Calculations on LuScSe$_{2}$O$_{6}$F$_{2}$ (Pm) with r²SCAN yield a Γ-point frequency of the computational cell's topmost phonon branch of 878.6 cm⁻¹.